Simulation summary

With r²SCAN, we obtain for Ru3SnTa2 (Pmmm) a Bader volume averaged over Ta sites of 13.3 Å^3, a Bader volume averaged over Ru sites of 17.8 Å^3 and a Bader volume averaged over Sn sites of 15.9 Å^3.

With r²SCAN + SOC, we obtain for CrIrMoNi (Pmmm) a μ_orb of Mo (spins ∥ b) of 0.006 μB, a μ_orb of Ir (spins ∥ b) of 0.020 μB, an orbital magnetic moment of molybdenum with spins along the a axis of -0.009 μB and an orbital magnetic moment of chromium with spins along the a axis of -0.012 μB.